DFT results

[r²SCAN] FeDyC2 (Amm2): elastic constant C44 = 120 GPa, elastic constant C55 = 76.2 GPa, elastic constant C66 = 80.4 GPa
[r2SCAN+U] Mo2VBaO8 (P-3m1): elastic constant C11 = 108 GPa, elastic constant C12 = 62.5 GPa, elastic constant C13 = 39.5 GPa, elastic constant C33 = 79.3 GPa, elastic constant C44 = 25.8 GPa, elastic constant C14 = 7.7 GPa
[r²SCAN] Na4SnO4 (P-1): elastic constant C44 = 21.6 GPa, elastic constant C55 = 24.8 GPa, elastic constant C66 = 30.7 GPa, elastic constant C14 = 2.9 GPa, elastic constant C15 = 4.5 GPa, elastic constant C16 = -2.6 GPa
[r²SCAN] IrF4 (Fdd2): elastic constant C11 = 88.6 GPa, elastic constant C12 = 63.0 GPa, elastic constant C13 = 25.5 GPa, elastic constant C22 = 96.1 GPa, elastic constant C23 = 30.5 GPa, elastic constant C33 = 34.6 GPa